DFT results

Q: What does MS1 give for Pd₂MgAl (P4/mmm, tetragonal) (remark: doubtful: the cell and its end members may not have kept one structure)?
A: The formation energy referenced to the Pm3̄m phases of PdAl and PdMg is -19.87 meV/atom.